- InGa3Al2As6 (space group No. 6): PET-OMat-S (machine-learned potential) mixing energy relative to In2AlAs3 and Ga2AlAs3 in the Pm structure 9.153 meV per atom